BSE on r²SCAN predicts that (NO)(PF₆) (space group #4) has a linear dichroism of the O K edge of 11.81 Mb and a depth of the O K edge's first peak under the conduction band by the Bethe-Salpeter equation of 8.0 eV.
BSE on r²SCAN gives CsCuO₂F₄ (space group #12) a linear dichroism of the O K edge of 19.70 Mb and a depth of the O K edge's first peak under the conduction band by the Bethe-Salpeter equation of 3.5 eV.
BSE on r²SCAN predicts that AlWO₄ (space group #12) has a linear dichroism of the O K edge of 3.13 Mb and a depth of the O K edge's first peak under the conduction band by the Bethe-Salpeter equation of 1.1 eV.
BSE on r²SCAN predicts that Bi₂O₂Te (space group #139) has a linear dichroism of the O K edge of 0.28 Mb and a depth of the O K edge's first peak under the conduction band by the Bethe-Salpeter equation of -1.6 eV.
BSE on r²SCAN predicts that CuNOF4 (space group I4cm) has a linear dichroism of the O K edge of 14.87 Mb and a depth of the O K edge's first peak under the conduction band by the Bethe-Salpeter equation of 4.9 eV.